First-principles data

Calculations on InAl3 (Pm-3m) with PBEsol, quasi-harmonic to first order yield a mean linear thermal expansivity at 300 K calculated with the PBEsol functional of 28.0 10⁻⁶/K and a Grüneisen γ (PBEsol, 300 K) of 2.50.